Calculated properties

compound; system; method; remark; O–O bond length [Å]; harmonic wavenumber of the highest localised defect vibration (host immobilised) [1/cm]; mean QTAIM charge of those O atoms [e]
an interstitial O2 molecule in amorphous InGaZnO4 (cooled at 270 K/ps); charge 0, as a triplet O2 molecule, with O bonded to no metal, and O bonded to In at 2.59 Å; r²SCAN; a learned potential made the glass; 1.210; 1529; -0.07